First-principles data

When Ba8ZnCd3 [C2/m] is calculated with PBEsol, the longitudinal speed of sound in a polycrystal is 2.467 km/s, the transverse speed of sound in a polycrystal is 1.454 km/s and the elastic Debye temperature is 137.3 K.
We ran MACE-MPA-0 (machine-learned potential) on CrGe4 [Im-3m, No. 229] and found that its longitudinal speed of sound in a polycrystal is 4.689 km/s, its transverse speed of sound in a polycrystal is 2.724 km/s and its elastic Debye temperature is 352.1 K.
We ran PBEsol on ordered Sr0.75Ca0.25RhSn [I4mm, No. 107] and found that its longitudinal speed of sound in a polycrystal is 3.688 km/s, its transverse speed of sound in a polycrystal is 2.068 km/s and its elastic Debye temperature is 235.9 K.
When ordered Ba0.25Sr0.75IBr [Pm, No. 6] is calculated with PBEsol, the longitudinal speed of sound in a polycrystal is 3.109 km/s, the transverse speed of sound in a polycrystal is 1.643 km/s and the elastic Debye temperature is 170.4 K.
We ran PBEsol on AlGeLaZn2 [Imm2, No. 44] and found that its longitudinal speed of sound in a polycrystal is 4.711 km/s, its transverse speed of sound in a polycrystal is 2.643 km/s and its elastic Debye temperature is 327.9 K.
We ran HISS on Co4HfNbSi4 [Cmmm, No. 65] and found that its longitudinal speed of sound in a polycrystal is 7.204 km/s, its transverse speed of sound in a polycrystal is 4.195 km/s and its elastic Debye temperature is 597.3 K.
We ran PET-OMat-S (machine-learned potential) on BNi6Sn2 [Fm-3m, No. 225] and found that its longitudinal speed of sound in a polycrystal is 5.045 km/s, its transverse speed of sound in a polycrystal is 2.272 km/s and its elastic Debye temperature is 331.0 K.
When ordered AlP0.5As0.25Sb0.25 [Amm2, No. 38] is calculated with PBEsol, the longitudinal speed of sound in a polycrystal is 6.137 km/s, the transverse speed of sound in a polycrystal is 3.433 km/s and the elastic Debye temperature is 400.0 K.
When rock-salt CaTe [Fm-3m] is calculated with PBEsol, the longitudinal speed of sound in a polycrystal is 4.088 km/s, the transverse speed of sound in a polycrystal is 2.386 km/s and the elastic Debye temperature is 250.2 K.
We ran SG4 on ordered Mg0.5Zn0.5BeSe2 [I-4, No. 82] and found that its longitudinal speed of sound in a polycrystal is 4.981 km/s, its transverse speed of sound in a polycrystal is 2.666 km/s and its elastic Debye temperature is 325.9 K.
We ran LDA on BiCa3H3Sb2Zn3 [R3, No. 146] and found that its longitudinal speed of sound in a polycrystal is 4.176 km/s, its transverse speed of sound in a polycrystal is 2.438 km/s and its elastic Debye temperature is 303.6 K.
When O6OsRb2Sr [Fm-3m, No. 225] is calculated with PBEsol, the longitudinal speed of sound in a polycrystal is 4.824 km/s, the transverse speed of sound in a polycrystal is 2.660 km/s and the elastic Debye temperature is 351.3 K.
When ordered Ga0.25Al0.75As0.25P0.5Sb0.25 [Cm, No. 8] is calculated with PET-OMat-S (machine-learned potential), the longitudinal speed of sound in a polycrystal is 5.683 km/s, the transverse speed of sound in a polycrystal is 3.243 km/s and the elastic Debye temperature is 373.6 K.
When RbCdIrI2Br2Cl2 [P1] is calculated with PBEsol, the longitudinal speed of sound in a polycrystal is 2.042 km/s, the transverse speed of sound in a polycrystal is 0.972 km/s and the elastic Debye temperature is 100.5 K.
When Mg2HgGe [Fm-3m] is calculated with vdW-DF2, the longitudinal speed of sound in a polycrystal is 3.160 km/s, the transverse speed of sound in a polycrystal is 1.537 km/s and the elastic Debye temperature is 182.8 K.
When Cu4InLa [Cmmm, No. 65] is calculated with PBEsol, the longitudinal speed of sound in a polycrystal is 4.351 km/s, the transverse speed of sound in a polycrystal is 2.221 km/s and the elastic Debye temperature is 288.5 K.
When LiOsSnTa [F-43m, No. 216] is calculated with PET-OMat-S (machine-learned potential), the longitudinal speed of sound in a polycrystal is 4.730 km/s, the transverse speed of sound in a polycrystal is 2.536 km/s and the elastic Debye temperature is 334.3 K.
We ran PBEsol on ordered In0.75Al0.25As0.5Sb0.25P0.25 [Cm, No. 8] and found that its longitudinal speed of sound in a polycrystal is 4.308 km/s, its transverse speed of sound in a polycrystal is 2.335 km/s and its elastic Debye temperature is 257.0 K.
We ran PBEsol on ordered Ba0.5Ca0.5GeO3 [Fm-3m, No. 225] and found that its longitudinal speed of sound in a polycrystal is 7.394 km/s, its transverse speed of sound in a polycrystal is 4.447 km/s and its elastic Debye temperature is 653.9 K.
When Cd2InLiSe3Te [Cm, No. 8] is calculated with PBEsol, the longitudinal speed of sound in a polycrystal is 3.297 km/s, the transverse speed of sound in a polycrystal is 1.625 km/s and the elastic Debye temperature is 178.0 K.
We ran PBEsol on ordered SrBr1.5Cl0.5 [P-4m2, No. 115] and found that its longitudinal speed of sound in a polycrystal is 3.453 km/s, its transverse speed of sound in a polycrystal is 1.646 km/s and its elastic Debye temperature is 174.8 K.
When RbBaHgAs [F-43m] is calculated with PET-OMAD-S (machine-learned potential), the longitudinal speed of sound in a polycrystal is 2.739 km/s, the transverse speed of sound in a polycrystal is 1.571 km/s and the elastic Debye temperature is 163.1 K.
We ran PBEsol on AsB5N2P2 [Imm2, No. 44] and found that its longitudinal speed of sound in a polycrystal is 10.77 km/s, its transverse speed of sound in a polycrystal is 6.790 km/s and its elastic Debye temperature is 1053 K.
When ordered Ge0.8Sn0.1Si0.1 [Cm, No. 8] is calculated with PET-OMAD-S (machine-learned potential), the longitudinal speed of sound in a polycrystal is 4.604 km/s, the transverse speed of sound in a polycrystal is 2.621 km/s and the elastic Debye temperature is 302.8 K.